First-principles data

When polar orthorhombic (Pca21) Hf₀.₅Zr₀.₅O₂ with Ga on 3.12% of the cation sites and F on 1.56% of the anion sites (stress-free, one quasi-random Zr16Hf15GaO63F cell) is calculated with r2SCAN+rVV10, the effective coordination number of Ga is 5.0, the mean bond length of Ga is 1.992 Å, the effective coordination number of Hf is 6.7, the mean bond length of Hf is 2.132 Å, the effective coordination number of Zr is 6.7 and the mean bond length of Zr is 2.142 Å.